Calculated properties

V4Mo3W [Fmmm] by r²SCAN+SOC => formation enthalpy -0.09 eV atom⁻¹
Au1 Ir1 Sn4 [P4/mmm, No. 123] by HSE06 hybrid DFT => atomic volume 23.0 Å³/atom